Simulation summary

According to r²SCAN, Pt3AgB (Imm2) has a Fermi-level DOS including spin-orbit effects of 0.33 per eV per atom.
At the r²SCAN level, ordered LaNi<sub>2</sub>Sb<sub>0.5</sub>As<sub>1.5</sub> (P-4m2) shows a volume per atom of 17.8 Å^3/atom.
At the r²SCAN level, ScNbO<sub>4</sub> (C2/m) shows an elastic constant C<sub>44</sub> of 30.6 GPa, an elastic constant C<sub>55</sub> of 37.5 GPa, an elastic constant C<sub>66</sub> of 44.7 GPa, an elastic constant C<sub>15</sub> of 0.3 GPa, an elastic constant C<sub>25</sub> of -1.7 GPa and an elastic constant C<sub>35</sub> of 11.4 GPa.
According to r²SCAN, NaInSiS<sub>4</sub> (Cmcm) has an energy offset between the first and second valence bands of 0.22 eV.